{"compound": "phosphosilicate glass (P/Si molar ratio 0.125, simulated as Si32P4O74)", "system": "reaction P=O + HF → P(F)-OH of one molecule with one P=O bond, at one 1.45 Å bond picked for a low transition state, with the attacked P bonded to 4 O, and the double bond's O to 1 P", "method": "transition-state theory on r²SCAN+rVV10", "remark": "not checked against measurements; the glass is a bond-switching model; other bonds change too; may be several orders of magnitude too high; the highest of 2 saddles; rough, as the saddle's unstable mode wasn't resolved; no tunnelling or back reaction", "log10 of the rate constant in s⁻¹ from the pre-reaction complex at 25 °C": 1.2, "lg r at 25 °C (reaction frequency r per bond in s⁻¹, gas uptake equilibrated at 1 bar)": 1.2}
{"compound": "the reaction NH* → H* + N* on Sc/Si-terminated ScSi(010) (axes c < a < b)", "method": "r²SCAN+rVV10//rev-vdW-DF2", "remark": "the same calculation in rev-vdW-DF2 missed its lab check; the program warned about an electronic state", "activation energy from the adsorbed reactant [eV]": 1.42}
{"compound": "polar orthorhombic (Pca21) ZrO2 with Gd on 3.12% of the cation sites and Nb on 3.12% of the cation sites", "system": "stress-free, one quasi-random Zr30GdNbO64 cell, single domain, axis 1 the long one and 3 along the polarization as counted from fluorite", "method": "r²SCAN", "remark": "not checked against measurements", "C44 [GPa]": 84, "C55 [GPa]": 80, "C66 [GPa]": 118}
{"compound": "clean Si0.5Ge0.5(100) with the p(2×2) buckled-dimer reconstruction", "system": "recoil ejection of Ge from the surface, kick 25° from the outward normal at a random open azimuth to the Ge atom, which has 2 Ge-Ge and 1 Ge-Si bonds to the surface and is outermost, 1.22 nm² cell at 0 K", "method": "r²SCAN molecular dynamics", "remark": "not checked against measurements", "est. post-escape outward K.E. of Ge (recoil energy 6.7 eV) [eV]": 0.01, "est. post-escape outward K.E. of Ge (recoil energy 7.068 eV) [eV]": 0.40, "est. post-escape outward K.E. of Ge (recoil energy 8.787 eV) [eV]": 1.95}